Formula  Symmetry  Theory  Result
tetragonal AgOsCl₆  P4₂/m  r²SCAN  ab-plane hole mass 7.7 m_0; mh* along c 5.2 m_0
triclinic C₁₀H₉NO₅S  P1̄  r2SCAN+rVV10  hole effective mass at 2° from the b axis 9.0 m_0; m*h (12° off [101̄]) 46 m_0
trigonal BaOsTeO₆  P312  r²SCAN  ab-plane hole mass 0.55 m_0
tetragonal strontium tellurate  I4₁/a  r²SCAN  ab-plane hole mass 6.9 m_0; mh* along c 15 m_0
triclinic C₅H₁₆NO₅P  P1̄  r2SCAN+rVV10  m*h (3° off [11̄0]) 8.2 m_0
monoclinic BaSrAg₂H₆  C2/c  r²SCAN  m* of holes at 7° from the normal to (100) 0.20 m_0; mh* (7° from c) 0.54 m_0; hole effective mass along [010] 4.5 m_0
triclinic C₂₂H₃₄MnN₆O₁₂  P1̄  r2SCAN+rVV10  hole effective mass at 3 degrees from the crystallographic a direction 12 m_0
SnClF  Pnma  r2SCAN+rVV10  mh* along c 3.0 m_0; mh* (∥ a) 3.9 m_0; hole effective mass along [010] 15 m_0
LiSr2ReO6  I4/m  r²SCAN  ab-plane hole mass 3.9 m_0; mh* along c 2.0 m_0
triclinic Na₄NpO₄(OH)₃·2H₂O  P1̄  r²SCAN  hole effective mass at 13° from the b axis 16 m_0; m*h (16° off [11̄1̄]) 33 m_0
tetragonal K₄YPu₃O₁₂  I4/mmm  r²SCAN  ab-plane hole mass 8.9 m_0; mh* along c 1.9 m_0
triclinic Ag₂CuCdCl₆  P1  r²SCAN  m*h (12° off [111̄]) 11 m_0; m*h (5° off [011]) 14 m_0; m*h (20° off [11̄1]) 25 m_0
KNaPa2O6  R3  r²SCAN  ab-plane hole mass 1.9 m_0; mh* along c 1.6 m_0
Ba2CrHfO6  I4/mmm  r2SCAN+U  ab-plane hole mass 3.9 m_0; mh* along c 2.0 m_0
NiGa2O4  Imma  r2SCAN+U  mh* (∥ a) 0.83 m_0; hole effective mass along [010] 7.6 m_0
orthorhombic Pb₂BiSbO₈  Cmmm  r²SCAN  hole effective mass along [010] 0.26 m_0; mh* along c 0.76 m_0; mh* (∥ a) 9.4 m_0
trigonal TlCdAsCl₆  P312  r2SCAN+rVV10  ab-plane hole mass 1.6 m_0; mh* along c 1.2 m_0
trigonal La₃ScAl₂O₉  P3̄m1  r²SCAN  ab-plane hole mass 1.7 m_0; mh* along c 1.8 m_0
tetragonal Sr₂Ag₂TeSeF₂  P4mm  r²SCAN  ab-plane hole mass 0.49 m_0
monoclinic Na₃Tl₂InO₆  C2/m  r²SCAN  hole effective mass along [010] 2.6 m_0; mh* (∥ a) 3.2 m_0; mh* (⊥ ab plane) 11 m_0
rhombohedral K₃PdRh₃O₈  R3̄m  r²SCAN  ab-plane hole mass 8.0 m_0; mh* along c 37 m_0
trigonal NiGaIO₆  P3̄1c  r²SCAN  ab-plane hole mass 12 m_0; mh* along c 3.3 m_0
orthorhombic SrSe₃  Aea2  r2SCAN+rVV10  mh* (∥ a) 0.42 m_0; hole effective mass along [010] 0.70 m_0; mh* along c 0.93 m_0
Mg3Co2O7  Cmc21  r2SCAN+U  mh* (∥ a) 4.2 m_0; mh* along c 5.8 m_0; hole effective mass along [010] 8.0 m_0
RbPt2S3  R-3m  r²SCAN  ab-plane hole mass 1.6 m_0; mh* along c 2.6 m_0
orthorhombic NaCaTaO₄  Cmcm  r²SCAN  mh* (∥ a) 0.98 m_0; mh* along c 5.0 m_0; hole effective mass along [010] 21 m_0
CsHS3  P21  r2SCAN+rVV10  mh* (∥ a) 1.2 m_0; hole effective mass along [010] 8.1 m_0
triclinic AlPSe₂S₂  P1  r2SCAN+rVV10  mh* (15° from c) 0.81 m_0; m*h (11° off [11̄0]) 0.91 m_0; m*h (23° off [111]) 3.0 m_0
orthorhombic Zn₃CrN₄  Pmn2₁  r²SCAN  hole effective mass along [010] 0.83 m_0; mh* (∥ a) 1.1 m_0; mh* along c 1.7 m_0
monoclinic Cs₃Y(PO₄)₂  P2₁  r²SCAN  hole effective mass along [010] 35 m_0
triclinic Ag(AsF₆)₂  P1̄  r2SCAN+rVV10  hole effective mass at 9 degrees from the crystallographic a direction 17 m_0; effective hole mass at 14 degrees from the direction perpendicular to the a–c plane 48 m_0
hexagonal BeMoN₂  P6₃mc  r²SCAN  ab-plane hole mass 0.44 m_0; mh* along c 0.68 m_0